First-principles data

rock salt magnesium oxide, N_O–H_i center, charge -1, spin 1/2, about Cs symmetry, nucleus: Mg with 1 H at 1.85 Å, 1 N at 2.03 Å and 5 O at 2.09 to 2.26 Å, 1.85 Å from the atom with the most spin
functional: r2SCAN on HSE06 geometries
remark: this charge is never the stable one
quadrupole coupling eQVzz/h of ²⁵Mg: -10.2 MHz
net spin on the atom (in its Voronoi cell): 0.001 electrons